Calculated properties

Crystal; Symmetry; Case; Functional; Remark; Result
sapphire (Al2O3); -; yttrium-hydrogen pair (Y_Al–H_i), charge +1, atom: O with 1 H at 0.99 Å, 3 Al at 1.93 to 2.19 Å and 1 Y at 2.40 Å, 1.0 Å from the defect; HSE06 ΔSCF on r²SCAN geometries; such values missed their lab check; core-level O 1s binding-energy shift (relative to the perfect crystal) 2.38 eV
a-InGaO (In:Ga = 2:1); -; "O atom (bonded to 1 In and 2 Ga; 2.50 Å from the defect) at an O vacancy with one H 4.1 Å away (charge -1; as H on metal; the missing O was bonded to 1 In and 2 Ga; the metals nearest to the vacant site are In at 1.6 Å, In at 1.6 Å, In at 2.9 Å, In at 3.2 Å and Ga at 3.5 Å)"; LAK on r²SCAN geometries; "such values missed their lab check; a learned potential made the glass; metals trap two of the electrons, and in HSE06 such forms are almost never as stable as charge +1"; quadrupole coupling C_Q of ¹⁷O 5.61 MHz
additional H atom in a-W2C; -; individual cell, highest-lying saddle on the easiest path for long-range transport, local environment: W at 1.76, 1.77, 1.81 Å; DFT (r2SCAN); a learned potential made the glass; "Bader charge of H -0.49 e; rough partial volume of H 2.7 Å³; largest displacement of a host atom (one of W) 0.14 Å"
H transfer from adsorbed CH2CHCHC to the Ni/Si-terminated NiSi(010) surface (unit cell with b < a < c) to give CHCHCHC* and H*; -; -; rev-vdW-DF2; this method missed its lab check; activation barrier from the adsorbed reactant 0.91 eV
Si vacancy near the interface of nitrided SiO2 on Si(110); -; 2.7 Å into Si from interface 1, 4-fold Si-coordinated site; hybrid DFT (HSE06); "one site in one model; one charge is only metastable; the defect moves or rebonds away from this site; includes a wider rearrangement of the stack; its rebonding leaves an atom further out short of a bond; this method missed its lab check; includes rebonding"; "vertical level above valence band of Si (charge -1 to 0) 0.57 eV; relaxation energy after the vertical transition (charge -1 to 0) 0.74 eV; mass-weighted displacement ΔQ between the charge states (0/-1) 13.3 amu^½ Å"
gaseous Sn(NH2); -; name: amidotin; binary-encounter-Bethe (BEB) theory on G0W0 levels//ωB97X-D3(BJ); this method missed its lab check; peak total electron-impact ionization cross section 8.00 Å²
Hf(NH3)I4 adsorbed on Hf/N-terminated HfN(100); -; -; rev-vdW-DF2; -; "shortest bond from adsorbate Hf to surface N 2.27 Å; shortest bond from adsorbate Hf to surface Hf 3.25 Å; shortest bond from adsorbate I to surface Hf 2.94 Å; Hf-I bond length within the adsorbate 2.92 Å; Hf-N bond length within the adsorbate 2.43 Å; N-H bond length within the adsorbate 1.02 Å"
step in which adsorbed MoCl4 and adsorbed SiCl3 react to give adsorbed MoCl3 and adsorbed SiCl4 on Si-terminated Mo5Si3(110); -; -; optB88-vdW//rev-vdW-DF2; "the same calculation in rev-vdW-DF2 missed its lab check; a bond is so stretched that an adsorbate may be little more than its pieces; close to its periodic image, so may depend on the cell's size; the barrier may be far too high, as the path may not begin at the reactant's lowest pose; the path's real top is probably higher; only an estimate, as no saddle converged"; activation barrier from the separately adsorbed reactants 1.93 eV
bare Ru(0001) surface; -; "band of the C-H stretch of CH3 bonded to Si (the lower in wavenumber of 2 such; one mode per cell) at the reacting site after the step SiMe3* → SiMe2* + Me* (earlier: SiMe3(NMe2) dissociates at its bond to NMe2), 1.0 nm² supercell"; r²SCAN+rVV10; "not checked against measurements; the product may have lower forms"; infrared intensity (per cell, field normal to the surface) 0.0 km/mol
HfZrO4; Pc; Al on Zr's site next to Sc on Hf's site, polar orthorhombic phase, Hf and Zr in alternate (001) planes, charge -1, spin 1/2, about C1 symmetry, nucleus: Zr with 7 O at 2.01 to 2.41 Å, 2.41 Å from the atom with the most spin; DD-PBE0 on HSE06 geometries; "this charge is never the stable one; the isotropic part is numerically unsure by about 3 MHz; the isotropic part lacks core polarization"; isotropic ⁹¹Zr hyperfine coupling a 6.58 MHz
LiNbO3-type TaLiO3; -; substitutional vanadium on the lithium site; hybrid DFT (HSE06); "less sure for a partly filled d or f shell; the host's gap is unsure; this method missed its lab check"; "transition level above valence band (+4/+3) 1.86 eV; transition level below conduction band (+4/+3) 3.57 eV; transition level above valence band (+3/+2) 2.53 eV; transition level below conduction band (+3/+2) 2.90 eV; transition level above valence band (+2/+1) 3.83 eV; transition level below conduction band (+2/+1) 1.60 eV"
bare wurtzite ZnO(10-10); -; "Si atom (in H4Si2; bonded to 2 H and Si, and to O of the surface; one of 2 alike) of reacted Si2H6 (split into H4Si2 (on O and Zn) and 2 × H (on Zn)), coverage 0.75 per nm²"; HSE06 ΔSCF on r²SCAN+rVV10 geometries; "not checked against measurements; other products may be lower"; core-level Si 2p3/2 binding-energy shift (relative to Si bonded to 3 H and Si in gaseous Si2H6) -0.09 eV
single layer of WSe2; -; one impact of a neutral 25 eV H atom, normal incidence, impact line 0.51 Å from a top Se atom and 1.48 Å from a W atom 1.7 Å below the top, slab at 0 K, at peak force on the projectile; DFT (r2SCAN); "not checked against measurements; the pseudopotentials make the closest collision's repulsion too low; one trajectory, not a mean"; potential energy (relative to the slab at rest and the projectile far away) 23.42 eV
missing O atom with 2 H atoms added, near the boundary of monoclinic HfO2(001) on amorphous SiO2; -; located in the monoclinic-phase HfO2, 0.7 Å off interface #1; HISS; "one site in one model; a metastable level in HSE06; the same calculation in HSE06 missed its lab check"; "transition level above valence band of monoclinic HfO2 (+2/+1) 5.75 eV; transition level above valence band of monoclinic HfO2 (+1/0) 3.05 eV"
reaction Co(iPr-amd)2(g) + Si2H6(g) → CoSi2(s) + 2 HiPr-amd(g) + 2 H2(g); -; HiPr-amd: N,N'-diisopropylacetamidine, iPr-amd: N,N'-diisopropylacetamidinate; rev-vdW-DF2; this method missed its lab check, putting depositions too far uphill; "electronic reaction energy -3.78 eV; reaction free energy with each gas at 1 bar (200 °C) -4.89 eV; reaction free energy with each gas at 1 bar (300 °C) -5.14 eV; reaction free energy with each gas at 1 bar (400 °C) -5.39 eV"
interstitial Rh in amorphous In2O3; -; charge q = -1, EF − E_VBM = Eg/2, mean of the per-cell minimum-energy sites; DFT (r2SCAN); "not checked against measurements; a learned potential made the glass"; "solution energy (against bulk Rh) 1.85 eV; solution energy (against a free Rh atom) -3.56 eV"
Cl-covered (7.8 atoms/nm²), Al/Ir-terminated IrAl(110) surface with one H adatom added; -; 1.02 nm² surface supercell; rev-vdW-DF2; -; "net Bader charge on the adsorbate -0.26 e; work function change on adsorption 0.00 eV; highest harmonic wavenumber of the adsorbate 1988 cm-1"
ethyl mercaptan adsorbed on the clean (0001) surface of rhenium; -; 0.95 intact molecules per nm²; rev-vdW-DF2; "the same calculation in r2SCAN+rVV10 missed its lab check; at best metastable, as a reacted form is lower in r2SCAN+rVV10"; adsorption energy (negative if bound) -1.64 eV
Ta in the Σ = 5 (310) symmetric tilt boundary of fcc Ir, tilt axis [001]; -; solute in place of Ir, solute density per area 4.28 nm⁻²; PBEsol + Landauer transport; "the same calculation in r2SCAN missed its lab check on pure metals' clean boundaries; may not be converged"; "specific resistance added to the clean boundary's 0.195 fΩ m²; specific resistance 0.979 fΩ m²; mean electron reflection probability 66.8 %; Landauer conductance per area 0.6825 ×10¹⁵ S/m²"
gaseous Ge(hmds)(OH); -; name: (bis(trimethylsilyl)amido)(hydroxo)germanium; r²SCAN-D4//ωB97X-D3(BJ); not checked against measurements; "vertical ionization energy 8.26 eV; adiabatic ionization energy 7.76 eV; adiabatic electron affinity 0.59 eV; anion vertical detachment energy 1.15 eV"
amorphous In-Ga oxide (In:Ga = 1:2); -; "Ga atom (bonded to 4 O; 3.48 Å from the defect) at an O vacancy (charge +2; the missing O was bonded to 3 Ga; nearest metals Ga at 1.8 Å, Ga at 2.1 Å, Ga at 2.8 Å, In at 3.1 Å and Ga at 3.5 Å)"; HSE06 on r²SCAN geometries; "such values missed their lab check; a learned potential made the glass"; quadrupole coupling C_Q of ⁷¹Ga 20.7 MHz
the aqueous oxidation of the Si-As bond of SiH2(OH)-AsH2 (a cluster model of arsenic-doped silicon) by H2O2 with NH3; -; 3 further explicit waters, etchant at 1 mol/L, its parts already together, multistep oxidation; B3LYP-D4/C-PCM; this method missed its lab check; Gibbs energy rise at 25 °C (between the two points that set ωB97M-V's barrier) 48.0 kJ/mol
amorphous InGaZnO4 with 6.9 OH per nm²; -; "band of the Si-H stretch of SiH2 bonded to two O (the lower in wavenumber of 2 such; one mode per cell) at the reacting site after the step O-H* + O-SiH3* → (O)2SiH2* + H2 (earlier: SiH3(NiPr2) binds at O-H and loses NiPr2 as HNiPr2), 1.2 nm² cell"; r²SCAN+rVV10; "not checked against measurements; one small patch, and a learned potential made the glass; the product may have lower forms"; infrared intensity (per cell, field normal to the surface) 14 km/mol
a Ge vacancy near the interface of GeO2 on Ge(001); -; 3.5 Å into the Ge from interface 1, at a site bonded to 4 Ge; hybrid DFT (HSE06); "one site in one model; a nearby site is lower; a lower state of another sort isn't counted; not converged with the cell's size; this method missed its lab check"; "vertical level above valence band of Ge (charge -1 to -2) 0.61 eV; relaxation energy after the vertical transition (charge -1 to -2) 0.38 eV; vertical level above valence band of Ge (charge -2 to -1) 0.03 eV; relaxation energy after the vertical transition (charge -2 to -1) 0.20 eV; mass-weighted displacement ΔQ between the charge states (-1/-2) 3.9 amu^½ Å"